Computed values

the reaction HfCpN* → HfN* + (Cp)* on Hf/N-terminated HfN(100) by rev-vdW-DF2 (remark: DFT didn't follow the whole path) → Hf-C distance in the transition state (breaking bond) 2.98 Å, magnitude of the transition state's imaginary frequency (rigid slab) 85 cm-1, net Bader charge on the adsorbate in the transition state -1.07 e, zero-point correction to the forward barrier -0.07 eV